Simulation summary

* Sn<sub>3</sub>Zn<sub>3</sub>Pt<sub>4</sub> in P2/m, No. 10, at the lattice parameters of Pt<sub>4</sub>Zn<sub>3</sub>Ge<sub>3</sub>: PBE nearest-neighbor distance averaged over all atoms 2.555 angstrom, average distance from the Sn site to its first coordination shell 2.847 angstrom